Computed values

AgCl6Cs2Ir in Fm-3m, #225 by DFT-PBEsol -> heat of formation -1.17 eV per atom
BrCl3Cs4I4Sn2 in C2/m, #12 by DFT-HSE06 -> heat of formation -1.47 eV per atom